Simulation summary

* reaction Mo(N(CH3)2)* → Mo(CH3NCH2)* + H* on Mo(110): RPBE//rev-vdW-DF2 forward activation barrier from the adsorbed reactant 0.87 eV